* Ru(0001), with a quarter layer of O in hcp hollows (2×2), surface Ru atom (bonded to 9 Ru, and to Cl of the adsorbate; 1.2 Å below the adsorbate-free surface's top heavy atom; one of 3 alike) beside reacted SiHCl3 (split into Cl2Si (on O and Ru), H (on Ru) and Cl (on Ru)), coverage 0.99 per nm²: PBEsol ΔSCF on r2SCAN+rVV10 geometries (remark: its lab check passed, but had no case like this; other products may be lower) Ru 3d5/2 binding energy (referenced to the Fermi level, calibrated to one measured line) 279.77 eV, ΔBE(Ru 3d5/2) vs. the substrate peak -0.23 eV